Calculated properties

* double perovskite Sr2AlTaO6 [Fm-3m]: r2SCAN+SOC valence split off energy 0.018 eV, valence spin splitting 0.00 meV, valence spin splitting coefficient α 0.00 eV Å, conduction split off energy 0.35 eV, conduction spin splitting 0.00 meV
* BiPd₄SrAs₂ [P4/mmm]: r2SCAN meta-GGA mean Bader basin volume (Sr) 18.1 Å³, mean Bader basin volume (Pd) 20.5 Å³, mean Bader basin volume (Bi) 22.2 Å³, mean Bader basin volume (As) 20.7 Å³
* YRa₂O₃Cl [P4/nmm]: r2SCAN meta-GGA mean electron mass 0.50 m_e
* BiCm3O3 [C2/m]: HSE06 hybrid DFT calculated least direct gap 0.56 eV
* SnAlTi₄N₂ [P6̄m2]: r2SCAN meta-GGA states at Fermi level with spin-orbit coupling 0.46 per eV per atom
* SrSnIrO6 [P-31c]: r2SCAN meta-GGA Curie Weiss temperature -250 K
* ZnAu₂Sb [R3̄m]: r2SCAN meta-GGA electrons per atom (filled shells, Sb 5p) 3.5, band centre from the Fermi level (filled shells, Sb 5p) -3.52 eV
* CsNBr [P3̄m1]: r2SCAN+rVV10 hole mass (in the ab plane) 9.8 m_e, hole mass (along c) 1.3 m_e
* CsTlHgTe2 [P2/c]: r2SCAN+rVV10 calculated band gap 1.17 eV
* Ba₃CrB₃O₉ [R3̄]: r2SCAN+U gap slope with pressure 28.3 meV/GPa, calculated gap slope with log volume -2.64 eV, calculated least direct gap slope with log volume -2.40 eV, log moment slope with log volume 0.08, hydrostatic bulk modulus 93.2 GPa
* HfInCuTe₃ [Pnma]: r2SCAN+rVV10 quadrupole coupling size (In) 69.0 MHz, highest NQR line (In) 11.4 MHz, field gradient Vzz (Hf) -9.28 ×10²¹ V/m², field gradient's asymmetry (Hf) 0.19, quadrupole coupling size (Hf) 756 MHz, highest NQR line (Hf) 161 MHz
* Pd₇ScSi₂ [I4/mmm]: r2SCAN meta-GGA bulk modulus 170 GPa